DFT results

1. vacuum-separated Hf0.5Zr0.5O2 (011) slab containing 8 cation planes and constructed from the non-centrosymmetric orthorhombic structure (space group Pca2_1), polar axis along c, alternating Hf and Zr planes, 3 HCl adsorbed per 37 Å² surface cell on each side: r²SCAN+rVV10 (remark: not checked against measurements; it may have no barrier to the lower form; some molecules are loosely bound and turn easily; sensitive to the arrangement of H; only metastable) vacuum level of the positively polarized surface relative to the negatively polarized surface -2.20 eV
2. pseudomorphic Zr on clean ZrN(100), 2-ML overlayer: r²SCAN+rVV10 work function Φ 4.05 eV, shortest bond from the contact layer to a substrate N atom 2.28 angstrom, size of the outermost atomic layer's Hirshfeld spin moment, per atom 0.64 Bohr magnetons, d-band centre of the outermost atomic layer, referenced to the Fermi energy 1.47 eV
3. self-trapped holes (a peroxide at charge +2) in amorphous InGaZnO4 of low density (5.53 g/cm³), on atoms within a few Å of an O site at the top of the valence band, originally bonded to Ga at 2.00 Å, Zn at 2.06 Å, In at 2.08 Å, In at 2.16 Å, Fermi level at the conduction band minimum, against the perfect film: HSE06 (relaxed in HSE06) (remark: a learned potential made the glass; not checked against measurements, and a related check on crystals missed; one site in one model; includes a lasting rearrangement of the glass) energy required to form the defect in charge state +2 3.81 eV
4. Nd-doped zinc-blende GaN (8.33% of cations replaced), fully relaxed, single Ga44Nd4N48 SQS: r²SCAN+rVV10 V per cation 23.81 Å3
5. α-cristobalite SiO2(101) with 4.9 single silanols per nm², C atom (in C6H20HfLaN3O2; bonded to 3 H, N and La) of the adsorbed product of the step La-O-H* + Hf(NMe2)4 → La-O-Hf(NMe2)3* + HNMe2 (earlier: LaCp3 binds at O-H and loses Cp as CpH, then H2O replaces the grafted group's Cp with OH, releasing CpH (twice)), coverage 0.61 per nm²: r²SCAN+rVV10 (remark: the product may have lower forms) shortest C-H bond distance 1.10 angstrom, d_max(C–H) 1.11 angstrom, C–N bond length 1.46 angstrom, C–La bond length 3.14 angstrom, perpendicular height above the outermost heavy atom of the adsorbate-free substrate 3.7 angstrom
6. the gas-phase dissociative ionization e⁻ + YBr → Y + Br⁺ + 2 e⁻: B2GP-PLYP-D3(BJ)//ωB97X-D3(BJ) (remark: not checked against measurements; includes a large, rough spin-orbit shift; an atom's spin-orbit lowering may be too small) 0 K thermochemical limit for the reaction 16.33 eV
7. AlN(10-10), with one NH2 on each top Al and one H on each top N, band of the C-H stretch of CH2 bonded to C and N (the 3rd highest in wavenumber of 3 such; 4 modes per cell) at the reacting site after the step N-H* + Hf(NEtMe)4 → N-Hf(NEtMe)3* + HNEtMe, 0.9 nm² cell: PBEsol (remark: not checked against measurements; the product may have lower forms) infrared intensity I⊥ (per cell, field perpendicular to the surface plane) 69 km/mol
8. ScAl7N8 (Cm), interstitial Co, an ordered alloy, with the pure elements as reservoirs: rev-vdW-DF2 with HSE06 band edges (remark: a lower state may be missing; not checked against measurements) formation energy for EF in the middle of the band gap 4.54 eV, favoured charge state with the Fermi energy at the middle of the band gap 1 e
9. hydroxylated m-HfO2(-111) with 2.3 terminal and 2.3 bridging OH groups per nm², band of the bend of OH bonded to two Hf (the higher in wavenumber of 2 such; 2 modes per cell) at the reacting site before the step O-H* + HfBr4 → O-HfBr3* + HBr, cell covering 1.3 square nanometres: PBEsol (remark: not checked against measurements) infrared intensity I⊥ (per cell, field perpendicular to the surface plane) 0.7 km/mol
10. a-InGaZnO (In:Ga:Zn = 1:4:1), O atom (bonded to 2 Ga and 1 Zn at 1.79 to 1.95 Å), defect-free, melt-quenched sample 2: r²SCAN with semicore states (remark: such values missed their lab check; a learned potential made the glass) ¹⁷O NMR quadrupolar coupling parameter C_Q 4.68 MHz
11. H_O in a stack of (001)-oriented m-HfO2 between (001)-oriented TaC electrodes, at interface 1, 1.9 Å away from the last atomic plane of the electrode, bonded to 2×Hf and 1×Ta, 7.5×10¹³ cm⁻²: HSE06 (remark: one site in one model; includes another atom's leaving its site) number of electrons the electrode gains from the defect, from Bader analysis 0.46, Bader effective charge of the H atom (negative = electrons gained) -0.61 e
12. HBr adsorbate on a hydroxylated TiO2(001) anatase surface with a terminal OH coverage of 4.7 per nm², molecularly adsorbed at 0.78 per nm²: r²SCAN+rVV10 (remark: the real surface's reconstruction is left out; at best metastable, as a reacted form is lower in r2SCAN+rVV10) Bader charge on the adsorbate (net, positive for electron loss) -0.01 e, vacuum level shift upon adsorption 0.33 eV
13. SiH3(NEt2) adsorbed on bare NiSi(010), in the setting Pnma, whose b is the shortest axis, molecularly adsorbed at 0.89 per nm²: rev-vdW-DF2 (remark: may include a relaxation of the slab itself; the thin slab distorts; the surface is metastable, as it has a lower form) shortest adsorbate–surface Si–Ni distance 2.23 angstrom
14. a-InGaZnO (In:Ga:Zn = 3:1:1), Zn atom (neighbours O at 1.88, 1.90, 2.05 and 2.07 Å; nearest metal Zn at 2.76 Å), defect-free, melt-quenched sample 2: r²SCAN (remark: not checked against measurements; a learned potential made the glass) initial-state Zn 1s core-level binding energy shift relative to the Zn average in the defect-free film -0.06 eV
15. wurtzite-structure Al0.75Sc0.25N with 6.25% cation-site occupancy by hafnium and 2.08% charge-compensating metal-site vacancies, (0001) growth plane, +2% biaxial strain, one quasi-random Al32Sc12Hf3N48 simulation cell, free of domain walls: r²SCAN+rVV10 frozen-ion elastic constant C33 353 GPa
16. additional copper atom in the amorphous Ru50Ta50 matrix, initially placed in the largest voids and relaxed, averaged over sites: PBEsol on r²SCAN geometries (remark: the same calculation in r2SCAN missed its lab check; a learned potential made the glass; single hops understate the barrier to diffusion) minimum single-hop barrier 1.15 eV
17. TiO2:Zr (rutile, 1 Zr_Ti in 8 f.u.), pseudomorphic (110) film on MoO2, Cm symmetry, referred to the ideal rutile axes with a ≤ b: r²SCAN+rVV10 (remark: not checked against measurements; for one orientation of the dopants; undoped rutile TiO2 comes out much too soft; includes local shifts around the defects) mean Ti polar displacement along the a axis 0.032 angstrom, site-averaged Ti polar displacement δb 0.032 angstrom, average c-axis polar displacement of titanium atoms 0.002 angstrom
18. gaseous La(NCO)3: PBE0-D3(BJ) La-N bond length (central atom to ligand) 2.271 angstrom, partial charge on the central La from IAO population analysis 1.42 e, q(La) of the central atom from Bader analysis 2.23 e
19. gaseous WCp(CO), name: carbonyl(cyclopentadienyl)tungsten: B2GP-PLYP-D3(BJ)//ωB97X-D3(BJ) (remark: not checked against measurements; a ground state's spin is unsure; spin-contaminated; not a one-electron transition, so may not be a spectrum's first strong band; the ion may have a lower form) vertical detachment energy (VDE) of the anion 1.20 eV
20. calcium- and hafnium-codoped wurtzite AlN, with 25% and 25% of cation sites occupied, respectively, zero stress, one Al24Ca12Hf12N48 special quasirandom structure (SQS), single-domain: r²SCAN+rVV10 (remark: not checked against measurements) e33 piezoelectric coefficient 2.58 C m⁻², e31 piezoelectric coefficient -0.60 C m⁻², e15 piezoelectric coefficient -0.29 C m⁻², e31,f piezoelectric coefficient of a substrate-clamped film -2.49 C m⁻²
21. Ru + Cl dissociation channel of the isolated RuCl molecule: B2GP-PLYP-D3(BJ)//ωB97X-D3(BJ) (remark: not checked against measurements; includes a large, rough spin-orbit shift; an atom's spin-orbit lowering may be too small) ΔE_diss(0 K) 3.67 eV
22. Ta- and N-doped o-HfO2 (Pca2₁), Ta on 6.25% of cation sites and N on 3.12% of anion sites, zero pressure, single Hf30Ta2O62N2 SQS realization, uniform (no nucleation or domain walls) switching through the tetragonal phase: r²SCAN+rVV10 (remark: the tetragonal structure is distorted) average anion displacement relative to the cations 0.568 angstrom, anion effective charge Z_eff averaged over its displacement -1.95 e
23. clean Rh(111) surface, Co atom (in C10H10Co2O4; bonded to 4 C, and to 3 Rh of the surface) of reacted dicobalt hexacarbonyl tert-butylacetylene (split into C10H10Co2O4 (on Rh) and 2 × CO (on Rh)), adsorbed at a surface density of 1.01 × 10¹⁴ per cm²: RPBE ΔSCF on r²SCAN+rVV10 geometries (remark: not checked against measurements; other products may be lower; less sure for a transition metal in a compound) core-level Co 2p3/2 binding-energy shift (relative to Co bonded to 5 C and Co in gaseous CCTBA, after adding the adsorbate-free surface's work function) -2.93 eV
24. wurtzite AlN with 8.33% Lu on the cation sublattice, (0001) film, equibiaxial strain -1%, one SQS realization, cell contents Al44Lu4N48: LDA (remark: not checked against measurements) open-circuit LA velocity along c, vL^D 9.39 km s⁻¹